Simulation summary

crystal  system  theory  remark  result
Si0.5Ge0.5(100)-(2×1), with one H on each dimer atom  Si atom (in SiH2; bonded to 2 H, and to Si and Ge of the surface) of reacted SiH2 (inserted into a surface Ge-Si bond), coverage 0.82 per nm²  r²SCAN ΔSCF on r²SCAN+rVV10 geometries  its lab check passed, but had no case like this; one random arrangement of the alloy; other products may be lower  EB(Si 2p3/2) (adsorbate-free surface E_vac = 0, calibrated to one experimental line) 104.46 eV; Si 2p3/2 relative binding energy (substrate line set to zero) 0.50 eV; initial-state contribution to the substrate-referenced silicon 2p3/2 binding-energy shift -0.22 eV; final-state contribution to the Si 2p3/2 core-level shift relative to the substrate peak 0.72 eV
Cl–Si(100)(2×1) with one Si–Cl bond per dimer atom  surface Si atom (bonded to Cl and 3 Si, and to N of the adsorbate; 1.8 Å below the adsorbate-free surface's top heavy atom) beside intact adsorbed BuNH2, areal coverage of 0.85 per square nanometer  HSE06 ΔSCF on r²SCAN+rVV10 geometries  -  EB(Si 2p3/2) (adsorbate-free surface E_vac = 0, calibrated to one experimental line) 106.36 eV; Si 2p3/2 relative binding energy (substrate line set to zero) 1.29 eV